With r2SCAN meta-GGA, we obtain for NaZnN in I4/mmm a density of 3.33 g/cm^3 and an E_coh of 2.57 eV per atom. Calculations on Ge2SeS3 in P2221 with r2SCAN meta-GGA yield a density of 3.51 g/cm^3, a signed distance to the hull of all other phases (positive above) of 10 meV per atom and an E_coh of 3.56 eV per atom. Calculations on BaPtSi in P-6m2 with r2SCAN meta-GGA yield a density of 7.80 g/cm^3 and a DOS at the Fermi level of 0.93 per eV per atom. With r2SCAN meta-GGA, we obtain for tantalum oxynitride (TaON) in Pnma a density of 12.76 g/cm^3, a signed distance to the hull of all other phases (positive above) of 259 meV per atom and an E_coh of 7.12 eV per atom.